Compound  Space group  System  Functional  Result
IrIn₂  I4/mcm  -  DFT-PBEsol  B_0 116 GPa
Zn3TeS2  I212121  +3% biaxial strain in the (001) plane  DFT (r2SCAN)  lattice constant a 4.121 angstrom; lattice parameter b 6.925 angstrom; unit-cell edge length c 17.66 angstrom; theoretical density 5.113 g/cm3; average nearest-neighbour interatomic distance 2.463 angstrom; distance from zinc to the closest atom in its first coordination shell 2.408 angstrom